Computed values

| Formula | Space group | Case | Functional | Remark | Result |
|---|---|---|---|---|---|
| MoSeTe | Pmn2₁, No. 31 | - | rVV10 | - | GH 22.15 GPa; Hill Young's modulus EH 56.30 GPa; Poisson's ratio (Hill) 0.271 |
| 4H-tin(IV) selenide | - | two-dimensional crystal, 3L | PBE+D3(BJ) | doubtful | ionization potential 5.86 eV |